MoCrRh6 in P-6m2, hexagonal by r²SCAN -> average volume per atom 13.8 Å³ per atom
InSnTe in R-3m by r²SCAN -> average volume per atom 37.1 Å³ per atom
In2O in P-3m1, trigonal by r2SCAN+U -> average volume per atom 20.6 Å³ per atom
Au2CSe in P1, triclinic by r2SCAN+rVV10 -> average volume per atom 19.6 Å³ per atom
WMo2O7 in Cc, monoclinic by r2SCAN+rVV10 -> average volume per atom 11.3 Å³ per atom
H4Si9O16 in I-4, tetragonal by r2SCAN+rVV10 -> average volume per atom 15.2 Å³ per atom
MgCr(CO3)2 in P-1 by r2SCAN+U+rVV10 -> average volume per atom 9.6 Å³ per atom
Li4Ni3Pd3Nb2O16 in P1, triclinic by r2SCAN+U -> average volume per atom 10.5 Å³ per atom
Pb3S in C2/m by r2SCAN+rVV10 -> average volume per atom 28.5 Å³ per atom
CdAuS2 in P-1, triclinic by r2SCANh -> average volume per atom 22.1 Å³ per atom
Li3CoRh2O6 in C2/m, monoclinic by r2SCAN+U -> average volume per atom 8.9 Å³ per atom
Fe3Ni24Ge4Sb in Pm-3m by r²SCAN -> average volume per atom 11.2 Å³ per atom